Zr6CN5 (P-31m), same cell size and shape as Nb6CN5 / vdW-DF-cx / average DOS within approximately ±0.4 eV of the Fermi level: 0.288 states/eV per atom